Calculated properties

[r2SCAN] PtZn3 [I4/mmm]: crystallographic density Dx = 11.66 g/cm^3, formation energy ΔEcp relative to the most competing phases = -12 meV atom⁻¹, atomisation energy per atom = 2.96 eV atom⁻¹, DOS(EF) = 0.21 per eV per atom
[PBEsol] (001)-oriented L10 ZnPt surface [P4/mmm, tetragonal]: work function = 4.19 eV
[r2SCAN] AgCuZnGeS4 [I-4], (123) surface (remark: may be polar): surface formation energy = 0.58 J/m2
[r2SCAN+rVV10] (100)-oriented NbCa₄Li₁₀NaSi₄S₂₀ surface [I222, orthorhombic] (remark: from the mean of two faces 0.3 eV apart): electron affinity (semilocal DFT) = 4.75 eV, E_vac − E_VBM (semilocal DFT) = 6.59 eV
[r2SCAN+rVV10] TiHfPt₂Ba₄O₁₂ [P6₃mc, hexagonal]: crystallographic density Dx = 8.24 g/cm^3, formation energy ΔEcp relative to the most competing phases = -11 meV atom⁻¹, atomisation energy per atom = 6.05 eV atom⁻¹
[r2SCAN] Bi₂Ga₆Ir₄Rh₄Ba [P4/mmm, tetragonal]: crystallographic density Dx = 11.99 g/cm^3, formation energy ΔEcp relative to the most competing phases = 53 meV atom⁻¹, atomisation energy per atom = 4.88 eV atom⁻¹, DOS(EF) = 0.23 per eV per atom
[HSE06] Sr3TiGe2O9 [P-3m1]: total magnetic moment per atom = 0.00 μB per atom
[r2SCAN] InCd₃MgNaO₆ [C2, monoclinic]: mean atomic volume = 12.1 A^3/atom